Simulation summary

1. P₁₂O₂₅ [P2₁/m]: r2SCAN+rVV10 volume per atom 12 A^3/atom
2. ReMnGe₂ [P2₁/c]: r2SCAN meta-GGA volume per atom 15 A^3/atom
3. Zr3Be4B4 [I4/mmm]: r2SCAN meta-GGA volume per atom 11 A^3/atom
4. MnCo₂Ge₂ [P3̄m1]: r2SCAN meta-GGA volume per atom 13 A^3/atom
5. CaGe₂Bi₂ [P1̄]: r2SCAN meta-GGA volume per atom 29 A^3/atom
6. NaMgSiF7 [Imma]: r2SCAN meta-GGA volume per atom 13 A^3/atom
7. GdScUO₆ [Pmmn]: r2SCAN meta-GGA volume per atom 12 A^3/atom
8. RbNaCoMnSe3 [P21/c]: r2SCAN meta-GGA volume per atom 26 A^3/atom